Calculations on MgHg2Te3 [Cmc21, #36] with MACE-MPA-0 (machine-learned potential) yield an atomic volume of 36.2 Å³/atom.
With DFT (LDA), we obtain for Ta3SiGe4 [P-43m, #215] a computed E_gap of 0.00 eV.